According to r2SCAN+rVV10, the reaction RuCpEt(CO)2 → Ru(C5H5)Et(CO)* + CO* (RuCpEt(CO)2 = dicarbonyl(cyclopentadienyl)(ethyl)ruthenium) on disordered RuO2 layer on Ru(0001), with 3.8 OH per nm² (a model of ruthenium's native oxide) (1.57 nm² cell) (remark: one patch of a glass that a learned potential made) has a Bader charge of the reacting O atom at the transition state of -0.96 e and a Bader charge of the reacting C atom at the transition state of 0.92 e.
According to r2SCAN+rVV10, the reaction O-H* + Hf(NMe2)4 → O-Hf(NMe2)3* + HNMe2 (Hf(NMe2)4 = tetrakis(dimethylamido)hafnium) at a full inhibitor layer of phenylphosphonic acid (bound by PhPO3H2 + OH* → PC6H5O3* + H* + H2O; 3.3 per nm²), less one molecule per cell, on amorphous HfO2 with 6.7 OH per nm² (1.19 nm² cell) (remark: one patch of a glass that a learned potential made) has a Bader charge of the reacting O atom at the transition state of -1.32 e, a Bader charge of the reacting H atom at the transition state of 0.57 e, a Bader charge of the reacting Hf atom at the transition state of 2.48 e and a Bader charge of the reacting N atom at the transition state of -1.27 e.
According to r2SCAN+rVV10, the reaction O-H* + RuCpEt(CO)2 → O-RuEt(CO)2* + CpH (RuCpEt(CO)2 = dicarbonyl(cyclopentadienyl)(ethyl)ruthenium) at a full inhibitor layer of bis(dimethylamino)dimethylsilane (bound by SiMe2(NMe2)2 + H* → SiC4H12N* + C2H7N; 2.1 per nm²) on amorphous SiO₂ with 4.1 OH/nm² (surface cell area 1.45 nm²) (remark: an unconfirmed saddle; one patch of a glass that a learned potential made; the slab has a lower form) has a Bader charge of the reacting O atom at the transition state of -1.46 e, a Bader charge of the reacting H atom at the transition state of 0.39 e, a Bader charge of the reacting Ru atom at the transition state of 0.97 e and a Bader charge of the reacting C atom at the transition state of -0.15 e.
According to r2SCAN+rVV10, the reaction Ru(EtCp)* + H2 → RuH(EtCp)* + H* (with that H on an atom that held the fragment) on Ru(EtCp)(dmpd)-exposed amorphous Ta₂O₅ (4.7 OH·nm⁻²) carrying O-Ru(EtCp)* from reaction with O-H*, with Hdmpd released (surface cell area 1.27 nm²) (remark: one patch of a glass that a learned potential made; the precursor's own reaction is doubtful; the slab has a lower form) has a Bader charge of the reacting O atom at the transition state of -1.24 e and a Bader charge of the reacting Ru atom at the transition state of 0.69 e.
At the r2SCAN+rVV10 level, the reaction O-H* + InMe3 → O-InMe2* + CH4 (InMe3 = trimethylindium) at a full inhibitor layer of aniline (bound by aniline + OH* → C6H6N* + H2O; 4.5 per nm²) on amorphous Al₂O₃ with 7.2 OH/nm² (surface cell area 1.11 nm²) (remark: one patch of a glass that a learned potential made; the slab has a lower form) shows a Bader charge of the reacting O atom at the transition state of -1.58 e, a Bader charge of the reacting H atom at the transition state of 0.50 e, a Bader charge of the reacting In atom at the transition state of 1.36 e and a Bader charge of the reacting C atom at the transition state of -0.51 e.
According to r2SCAN+rVV10, the reaction Ru(tmm)(CO)3 → Ru(tmm)(CO)2* + CO (Ru(tmm)(CO)3 = tricarbonyl(trimethylenemethane)ruthenium) at a full inhibitor layer of butylphosphonic acid (bound by BuPO3H2 → PC4H10O3* + H*; 2.8 per nm²) on w-CoO(0001) with a bridging OH density of 5.7 × 10¹⁴ cm⁻² (Co native oxide model) (surface cell area 1.40 nm²) has a Bader charge of the reacting O atom at the transition state of -1.21 e, a Bader charge of the reacting Ru atom at the transition state of 0.86 e and a Bader charge of the reacting C atom at the transition state of 1.18 e.